Computed values

* gaseous n-C3F7OCF=CF2, name: perfluoro(propyl vinyl ether): PBE0-D3(BJ)//ωB97X-D3(BJ) (remark: this method's mean absolute error is over its lab check's limit) EA_adiab 0.41 eV
* CH₃CH(CH₂)CH₃ surface species on a RuAl(100) slab with aluminum termination: rev-vdW-DF2 shortest C–Al bond length between adsorbate and surface 2.04 Å, C–C bond length in the adsorbate 1.53 Å